First-principles data

| Crystal | Space group | Case | Functional | Remark | Electron effective mass m* [m_0] |
|---|---|---|---|---|---|
| AlGa3In2P6 | P3m1 | - | DFT (r2SCAN) | - | 0.13 |
| Sc6Se2Te7 | C2/m | - | rSCAN | doubtful | 0.54 |
| BiC2Nb | R3m | - | DFT (LDA) | - | 0.45 |
| RbCaI3 | Pnma | - | DFT-PBEsol | - | 0.73 |
| In2N7Sc5 | C2/m | (001) in-plane biaxial strain of -0.75% | PW91 | - | 0.39 |
| ordered MgSn0.5Ge0.5O3 | R3 | - | DFT (r2SCAN) | - | 0.33 |
| ordered Cs0.5Na0.5Cl | Cmcm | - | SCAN | - | 0.43 |
| ordered CsAl0.5Ga0.5S2 | C2 | (001) in-plane biaxial strain of -1.2% | MS2 | - | 0.44 |
| ordered CsSn0.5Ge0.5Br3 | P4/m | - | DFT-PBE | doubtful: the gap is so narrow that the bands may be inverted | 0.08 |
| lithium aluminum telluride | R3m | - | DFT-PBEsol | - | 0.14 |
| Br3Cl3Cs3KRb2 | Cmm2 | (010) in-plane biaxial strain of +3.6% | DFT (r2SCAN) | - | 0.36 |
| K2NbO6Sb | Pmm2 | (100) in-plane biaxial strain of -2% | DFT-PBEsol | - | 0.26 |